Relaxed structures from a DFT study of Cu on In's site at the perfect screw dislocation in InP (F-43m)

They can include metastable forms and reference structures, such as a clean host or a free molecule. Learned potentials proposed many of the starting structures, and made any amorphous part.

The defect in the dipole's cell (CuIn287P288), relaxed in r2SCAN:
576
Lattice="22.1075 -20.4519 2.0873 21.4886 20.4519 -2.0897 0 0 16.707" pbc="T T T"
In 31.326 10.641 -1.031
P 14.392 9.741 -0.822
P 28.9 9.847 -0.805
In 14.391 7.182 -0.718
P 26.489 6.446 -0.616
P 21.652 9.805 -0.574
In 16.8 10.605 -0.645
In 24.06 10.68 -0.621
P 16.798 13.163 -0.613
In 26.466 14.105 -0.647
P 19.254 6.375 -0.546
In 21.66 7.249 -0.531
P 24.054 13.236 -0.544
In 19.204 14.033 -0.513
In 19.281 3.823 -0.384
P 19.181 16.587 -0.35
In 21.581 17.468 -0.328
In 42.334 0.42 0.001
In 24.143 0.455 -0.041
P 21.474 20.016 -0.042
In 6.022 0.495 0.107
In 34.951 0.355 0.24
P 26.738 -3.785 0.424
In 14.7 -3.076 0.413
P 5.918 3.034 0.416
In 29.115 -2.81 0.524
In 37.417 3.771 0.452
P 35.014 2.909 0.633
P 12.349 -4.049 0.738
P 32.588 -0.501 0.678
In 8.326 3.845 0.679
In 12.287 -6.567 0.816
P 8.329 6.411 0.784
P 31.653 -7.223 0.871
In 32.556 7.203 0.889
P 10.754 9.767 1.021
P 32.552 9.77 1.016
In 30.167 3.811 1.117
In 10.747 7.205 1.133
P 9.84 -7.252 1.179
In 34.077 -6.434 1.248
P 30.141 6.385 1.187
In 13.186 10.552 1.259
In 27.693 10.703 1.311
P 34.085 -3.885 1.363
P 13.231 2.889 1.378
P 15.615 6.339 1.407
P 27.696 13.265 1.41
P 11.154 -0.615 1.523
In 18.023 7.207 1.522
In 25.277 7.29 1.478
P 18.017 9.764 1.458
P 25.278 9.847 1.458
In 20.425 10.637 1.513
In 15.597 13.982 1.486
P 4.947 -3.788 1.639
In 7.344 -2.88 1.562
P 27.744 3.037 1.599
In 15.627 3.78 1.576
P 22.871 6.413 1.569
P 20.417 13.193 1.572
In 22.823 14.068 1.562
In 36.478 -3.038 1.683
P 20.491 2.969 1.74
In 22.888 3.857 1.723
P 22.793 16.621 1.741
In 27.732 0.482 1.944
In 13.463 0.381 2.004
P 18.198 -0.465 2.12
P 36.443 -0.499 2.113
P 25.36 -0.409 2.072
In 20.587 0.426 2.075
In 38.814 0.4 2.134
In 2.371 0.454 2.074
P 7.242 -0.359 2.17
P 20.799 -17.485 2.399
In 23.202 -16.602 2.409
P 23.095 -3.834 2.397
In 18.28 -3.015 2.39
P 15.882 -3.896 2.528
In 25.492 -2.946 2.455
P 38.677 2.941 2.497
In 4.717 3.874 2.52
P 23.181 -14.046 2.562
In 18.335 -13.253 2.603
In 25.589 -13.177 2.643
In 20.739 -9.822 2.613
P 20.729 -7.264 2.56
In 23.135 -6.389 2.569
P 15.925 -14.12 2.709
P 18.331 -10.694 2.665
P 25.591 -10.615 2.672
P 28.016 -7.18 2.722
In 15.892 -6.452 2.665
P 30.491 -3.761 2.685
In 11.038 -3.022 2.698
In 28 -9.739 2.815
P 9.553 3.119 2.839
In 33.811 3.77 2.786
In 13.485 -9.868 2.877
P 13.488 -7.311 2.918
In 30.441 -6.328 2.909
P 33.782 6.336 2.939
In 31.417 0.392 3.031
In 9.486 0.584 3.093
In 31.335 10.658 3.137
P 31.393 2.953 3.19
P 35.312 -7.356 3.321
In 8.628 -6.333 3.313
P 11.985 6.339 3.273
In 28.927 7.253 3.298
In 11.987 3.769 3.393
P 14.397 9.727 3.389
P 28.918 9.818 3.356
P 8.663 -3.759 3.517
In 32.902 -3.076 3.472
In 14.4 7.173 3.477
In 16.805 10.592 3.544
In 26.455 14.097 3.529
P 19.236 6.365 3.634
P 26.505 6.443 3.552
In 21.642 7.246 3.647
P 21.638 9.803 3.606
In 24.047 10.676 3.557
P 16.807 13.147 3.585
P 24.042 13.232 3.636
P 37.715 -3.918 3.735
P 16.846 2.926 3.722
In 26.52 3.89 3.666
In 19.209 14.027 3.675
In 3.706 -2.951 3.775
P 24.123 3.01 3.82
In 19.254 3.808 3.796
P 19.191 16.581 3.85
In 40.102 -3.021 3.857
In 21.586 17.471 3.866
P 29.105 -0.391 4.013
In 16.894 0.389 4.143
In 24.2 0.466 4.139
P 40.059 -0.474 4.164
P 3.536 -0.415 4.152
P 21.823 -0.437 4.169
In 42.434 0.424 4.186
In 5.908 0.454 4.241
P 21.508 20.017 4.176
P 14.457 -0.487 4.253
In 35.382 0.368 4.28
P 24.423 -17.452 4.478
In 19.589 -16.634 4.517
P 19.498 -3.871 4.486
In 21.894 -2.985 4.465
In 19.521 -6.426 4.645
P 26.754 -3.79 4.577
In 14.634 -3.033 4.589
In 29.166 -2.918 4.641
P 5.944 3.017 4.593
In 37.462 3.786 4.638
P 19.563 -14.078 4.676
P 26.801 -14.022 4.738
In 21.97 -13.205 4.659
P 21.96 -10.647 4.704
In 24.37 -9.777 4.746
P 17.117 -7.302 4.738
P 24.364 -7.217 4.676
P 33.091 -0.696 4.67
In 14.713 -13.284 4.831
In 17.121 -9.858 4.768
In 26.777 -6.351 4.773
P 35.062 2.889 4.805
In 29.21 -13.173 4.926
P 14.715 -10.73 4.924
P 29.211 -10.617 4.92
P 12.194 -3.782 4.888
In 8.326 3.961 4.9
P 31.646 -7.261 5.042
In 12.232 -6.376 4.984
P 8.315 6.493 4.975
In 32.564 7.212 5.062
In 31.635 -9.819 5.156
P 10.753 9.781 5.205
P 32.549 9.774 5.187
In 30.148 3.808 5.33
In 10.754 7.221 5.309
P 9.835 -7.226 5.358
In 34.101 -6.599 5.41
P 30.15 6.373 5.354
P 34.172 -4.085 5.475
In 13.185 10.555 5.467
In 27.691 10.678 5.467
P 13.21 2.828 5.594
P 15.603 6.32 5.607
In 25.277 7.278 5.642
P 25.274 9.833 5.627
P 27.681 13.237 5.581
In 7.36 -2.923 5.717
P 22.871 6.409 5.737
In 18.013 7.198 5.708
P 18.012 9.758 5.652
In 20.42 10.636 5.699
In 15.595 13.971 5.676
In 22.823 14.072 5.747
P 4.946 -3.801 5.818
In 36.514 -3.095 5.839
P 27.746 3.022 5.761
In 15.609 3.755 5.776
P 20.415 13.194 5.765
P 20.495 2.968 5.904
In 22.892 3.856 5.883
P 22.796 16.628 5.934
In 9.454 0.551 6.047
In 27.843 0.485 6.076
P 18.204 -0.476 6.211
P 25.454 -0.408 6.237
In 20.588 0.422 6.204
P 36.596 -0.557 6.278
P 7.112 -0.416 6.303
In 38.926 0.391 6.303
In 2.402 0.458 6.3
In 13.351 0.346 6.438
In 18.269 -3.021 6.547
P 20.818 -17.483 6.576
In 23.214 -16.601 6.585
P 23.124 -3.824 6.578
In 25.531 -2.953 6.628
P 23.188 -14.046 6.739
P 20.737 -7.255 6.743
In 23.146 -6.382 6.748
P 15.873 -3.908 6.659
P 38.699 2.923 6.677
In 4.721 3.878 6.674
In 18.347 -13.242 6.784
In 25.594 -13.175 6.823
P 25.584 -10.619 6.848
In 20.745 -9.813 6.795
In 15.891 -6.463 6.824
P 15.938 -14.11 6.897
P 18.336 -10.684 6.851
P 27.99 -7.21 6.894
P 30.412 -3.82 6.851
P 33.07 -0.705 6.905
In 13.483 -9.866 7.015
In 27.997 -9.769 6.987
P 13.478 -7.309 7.015
P 9.541 2.988 6.972
In 33.839 3.783 6.97
In 30.411 -6.385 7.075
In 11.04 -3.131 7.129
P 33.781 6.345 7.114
In 31.322 10.636 7.315
In 32.852 -3.228 7.44
P 35.304 -7.356 7.549
In 8.606 -6.359 7.499
P 31.365 3.095 7.483
In 11.938 3.779 7.548
P 11.968 6.345 7.451
In 28.911 7.25 7.465
P 28.906 9.809 7.522
P 11.148 -0.615 7.613
P 14.383 9.744 7.598
P 8.612 -3.8 7.727
P 26.498 6.422 7.719
In 14.386 7.184 7.667
In 16.797 10.598 7.734
In 24.059 10.677 7.729
In 26.465 14.102 7.701
In 31.14 0.625 7.765
In 26.504 3.87 7.848
P 19.252 6.376 7.811
In 21.657 7.25 7.822
P 21.651 9.805 7.782
P 16.787 13.154 7.788
P 24.054 13.234 7.811
P 37.701 -3.932 7.934
P 16.885 2.933 7.902
In 19.193 14.029 7.865
In 40.088 -3.031 8.047
In 3.711 -2.935 7.955
P 24.109 2.997 7.985
In 19.279 3.825 7.968
P 19.158 16.582 8.053
In 21.559 17.467 8.052
P 21.799 -0.433 8.328
P 28.962 -0.43 8.329
In 35.206 0.322 8.273
In 17.101 0.405 8.31
In 24.198 0.453 8.287
P 14.77 -0.534 8.401
P 40.059 -0.487 8.379
P 3.616 -0.398 8.362
In 42.422 0.422 8.384
P 21.464 20.011 8.38
In 6.017 0.498 8.471
In 21.889 -2.981 8.634
P 24.428 -17.445 8.661
In 19.606 -16.634 8.697
P 19.485 -3.861 8.656
In 21.974 -13.207 8.835
In 19.512 -6.418 8.822
P 26.759 -3.796 8.765
In 14.697 -3.075 8.767
P 5.92 3.039 8.774
In 37.429 3.739 8.804
P 19.568 -14.08 8.854
P 26.808 -14.017 8.918
P 21.963 -10.649 8.882
In 17.111 -9.847 8.948
In 24.372 -9.78 8.927
P 17.103 -7.287 8.917
P 24.364 -7.221 8.856
In 29.189 -2.98 8.887
In 14.711 -13.256 9.011
In 26.775 -6.358 8.954
P 35.012 2.829 8.977
In 8.328 3.854 9.037
In 29.21 -13.148 9.138
P 14.693 -10.693 9.1
P 29.211 -10.596 9.112
P 12.347 -4.05 9.091
P 8.332 6.423 9.143
P 31.632 -7.23 9.224
In 12.285 -6.568 9.169
In 31.637 -9.794 9.339
In 32.562 7.222 9.253
P 10.746 9.795 9.386
P 32.551 9.783 9.368
P 9.837 -7.257 9.529
In 10.748 7.227 9.492
In 34.059 -6.453 9.574
P 34.048 -3.903 9.623
In 30.077 3.927 9.617
P 30.124 6.462 9.554
In 13.154 10.647 9.645
In 27.697 10.691 9.639
P 13.231 2.891 9.734
P 27.7 13.254 9.75
P 15.619 6.339 9.778
In 25.283 7.275 9.818
P 18.023 9.762 9.828
P 25.284 9.833 9.8
In 7.343 -2.879 9.916
P 11.152 -0.615 9.876
In 15.628 3.781 9.937
P 22.877 6.403 9.912
In 18.027 7.205 9.885
In 20.43 10.633 9.874
P 20.42 13.188 9.937
In 15.553 14.023 9.858
In 22.825 14.063 9.919
P 4.947 -3.791 9.995
In 36.453 -3.052 9.991
P 27.705 3.037 9.961
P 20.496 2.964 10.082
In 22.893 3.849 10.064
P 22.792 16.614 10.104
P 36.402 -0.516 10.377
P 25.379 -0.419 10.422
In 13.461 0.382 10.358
In 20.599 0.42 10.41
In 27.734 0.511 10.371
P 18.207 -0.468 10.463
P 7.242 -0.358 10.529
In 38.785 0.368 10.453
In 2.361 0.452 10.461
P 23.112 -3.833 10.749
In 18.284 -3.017 10.739
P 20.822 -17.483 10.76
In 23.218 -16.595 10.768
In 25.519 -2.962 10.813
P 23.187 -14.041 10.919
P 20.731 -7.265 10.914
In 23.139 -6.389 10.926
P 15.885 -3.895 10.879
P 38.667 2.912 10.852
In 4.719 3.88 10.88
In 18.332 -13.262 10.958
In 25.593 -13.174 11
P 18.329 -10.701 11.02
P 25.589 -10.614 11.028
In 20.738 -9.824 10.969
In 15.894 -6.45 11.019
P 15.921 -14.145 11.06
P 27.994 -7.183 11.08
P 30.425 -3.773 11.075
In 11.038 -3.021 11.051
In 13.487 -9.861 11.234
In 27.996 -9.741 11.172
P 33.016 -0.451 11.164
P 9.556 3.125 11.194
In 33.78 3.765 11.164
P 13.489 -7.306 11.272
In 30.415 -6.341 11.267
P 33.773 6.335 11.29
In 9.488 0.589 11.445
In 31.336 10.667 11.496
P 11.987 6.351 11.627
P 35.235 -7.233 11.738
In 8.629 -6.336 11.662
In 32.818 -2.935 11.65
P 31.309 3.16 11.697
In 11.99 3.779 11.747
In 28.899 7.305 11.679
P 14.388 9.767 11.74
P 28.909 9.858 11.71
In 14.395 7.204 11.83
P 8.665 -3.762 11.867
P 26.495 6.444 11.905
In 16.801 10.616 11.899
In 24.06 10.666 11.904
P 16.79 13.173 11.938
In 26.465 14.088 11.875
P 19.248 6.356 11.986
In 21.654 7.235 11.998
P 21.652 9.792 11.956
P 24.055 13.222 11.983
In 19.198 14.036 12.027
P 37.602 -3.875 12.128
In 3.704 -2.955 12.132
In 31.086 0.692 12.105
P 16.855 2.918 12.071
In 19.263 3.799 12.146
In 26.491 3.894 12.064
In 40.012 -3.013 12.233
P 24.102 3.001 12.169
P 19.16 16.589 12.197
In 21.562 17.467 12.214
P 3.539 -0.421 12.523
P 21.813 -0.445 12.508
P 28.89 -0.387 12.545
In 16.9 0.382 12.49
In 35.065 0.361 12.48
In 24.189 0.458 12.494
P 21.464 20.012 12.528
P 14.461 -0.487 12.603
P 39.904 -0.471 12.578
In 42.316 0.407 12.574
In 5.909 0.456 12.603
P 24.425 -17.45 12.842
P 19.498 -3.876 12.835
In 21.895 -2.991 12.816
In 19.577 -16.645 12.867
In 14.636 -3.033 12.941
P 19.556 -14.089 13.031
In 21.963 -13.211 13.014
P 24.359 -7.22 13.036
In 19.52 -6.431 12.999
P 26.74 -3.787 12.957
P 5.947 3.019 12.95
In 37.408 3.758 12.979
P 26.808 -14.014 13.095
P 21.956 -10.652 13.06
In 17.118 -9.863 13.122
In 24.366 -9.78 13.104
P 17.116 -7.306 13.091
In 26.769 -6.347 13.142
In 29.156 -2.929 13.083
In 14.708 -13.291 13.182
P 12.196 -3.778 13.24
P 35.006 2.869 13.164
In 29.215 -13.153 13.283
P 14.712 -10.735 13.276
P 29.218 -10.594 13.278
In 12.233 -6.371 13.338
In 8.329 3.969 13.255
P 8.321 6.503 13.328
P 31.624 -7.198 13.411
In 32.558 7.219 13.436
In 31.638 -9.766 13.518
P 32.552 9.784 13.541
P 10.755 9.806 13.552
P 9.836 -7.218 13.711
P 30.115 6.49 13.747
In 10.758 7.241 13.659
In 34 -6.286 13.785
In 13.166 10.649 13.788
In 27.688 10.692 13.834
P 33.898 -3.694 13.924
P 13.216 2.828 13.943
In 30.076 3.956 13.868
P 15.613 6.316 13.941
P 27.683 13.248 13.939
In 25.278 7.281 14.007
P 18.022 9.757 13.99
P 25.276 9.836 13.983
In 20.43 10.632 14.043
In 15.57 14.036 14.014
In 7.367 -2.925 14.067
In 15.616 3.75 14.121
P 22.874 6.404 14.093
In 18.021 7.197 14.054
P 20.426 13.19 14.101
In 22.833 14.067 14.089
P 4.957 -3.809 14.163
In 36.349 -2.992 14.212
P 27.693 3.044 14.152
In 22.891 3.85 14.248
P 20.494 2.963 14.259
P 22.806 16.622 14.265
In 9.463 0.552 14.396
P 18.201 -0.481 14.56
P 25.365 -0.402 14.617
In 20.584 0.417 14.551
In 27.745 0.518 14.645
P 36.138 -0.466 14.671
P 7.124 -0.418 14.654
In 38.592 0.373 14.68
In 2.368 0.453 14.652
In 13.358 0.345 14.79
P 20.791 -17.493 14.934
In 23.195 -16.612 14.94
P 23.104 -3.833 14.936
In 18.269 -3.025 14.897
P 15.873 -3.909 15.011
In 25.502 -2.938 15.003
P 38.64 2.92 15.031
In 4.713 3.875 15.026
P 23.182 -14.053 15.093
In 18.328 -13.258 15.137
P 20.729 -7.264 15.099
In 23.137 -6.388 15.109
P 15.92 -14.131 15.246
In 25.59 -13.174 15.177
P 18.328 -10.697 15.205
P 25.589 -10.615 15.203
In 20.736 -9.823 15.15
In 15.891 -6.463 15.176
In 28.001 -9.75 15.346
P 28 -7.187 15.26
P 30.402 -3.745 15.274
P 9.545 2.988 15.321
In 33.703 3.735 15.336
In 13.484 -9.863 15.369
P 13.479 -7.306 15.367
In 30.414 -6.315 15.459
In 11.044 -3.129 15.483
P 33.772 6.319 15.467
P 31.336 2.842 15.727
P 11.972 6.344 15.794
P 35.262 -7.238 15.851
In 8.61 -6.356 15.856
In 11.942 3.778 15.895
In 28.899 7.297 15.875
P 11.153 -0.613 15.967
P 8.616 -3.798 16.08
In 32.697 -2.831 16.128
In 26.489 3.893 16.244
P 37.644 -3.862 16.256
In 3.72 -2.942 16.296
P 16.887 2.93 16.252
In 40.05 -3.009 16.385
P 24.094 3.004 16.357
Cu 31.023 0.763 16.453
P 39.936 -0.463 16.685
P 3.622 -0.403 16.692
P 21.755 -0.436 16.694
P 29.063 -0.298 16.671
In 17.106 0.403 16.663
P 14.774 -0.535 16.755
P 24.417 -17.45 17.013
In 19.56 -16.656 17.045
P 19.471 -3.866 17.012
In 21.871 -2.983 16.99
P 19.552 -14.097 17.205
In 21.959 -13.218 17.186
P 21.959 -10.659 17.235
P 24.365 -7.223 17.212
In 19.505 -6.423 17.176
P 26.806 -14.019 17.27
In 17.104 -9.854 17.301
In 24.368 -9.781 17.28
P 17.097 -7.293 17.27
In 26.775 -6.342 17.316
In 14.692 -13.271 17.361
In 29.208 -13.147 17.49
P 14.689 -10.703 17.451
P 29.216 -10.593 17.464
In 31.642 -9.786 17.693
